Simulation summary

crystal & symmetry & system & theory & CBM effective mass [m₀] \\
\hline
Mg2ZnO3 & P-3m1 & +2% biaxial strain in the (0001) plane & PBE+D3(BJ) & 0.29 \\